## Bi4Se5Te (C2/m), sheet, 1 layer
PBE+D3(BJ) results
EA: 4.9 eV

## ordered Sn<sub>0.25</sub>Si<sub>0.25</sub>Ge<sub>0.5</sub>(11-20) surface (No. 156), 6.1 Å film, hydrogen-capped
LDA results
EA: 3.4 eV

## beta-RuP<sub>4</sub>(001) surface (No. 2), 11.6 Å film
PBE results
EA: 4.8 eV

## RbBH<sub>4</sub>, slab model of the (001) surface, about 10 Å thick (on the ordered crystal's own axes), with F for the outermost H
r2SCAN results
EA: 0.6 eV

## wurtzite ZnTe (P63mc), (10-10) surface, 7.4 Å film
PBE0@PBE results
EA: 2.7 eV
measured: ZnTe (zincblende, F-43m): electron affinity 3.53 eV (300 K)

## CdHgSSe (R3m), (11-20) surface, 8.4 Å film
PBE+D3 results
EA: 4.5 eV

## wurtzite AlAs (P63mc), (10-10) surface, 10.4 Å film
r²SCAN+D4 results
EA: 3.7 eV
measured: AlAs (zincblende, F-43m): electron affinity 3.51 eV (298 K)

## ordered In<sub>0.75</sub>Ga<sub>0.25</sub>Se<sub>0.75</sub>Te<sub>0.125</sub>S<sub>0.125</sub>, two-dimensional (2D) nanosheet
r2SCAN results
remark: doubtful
EA: 4.2 eV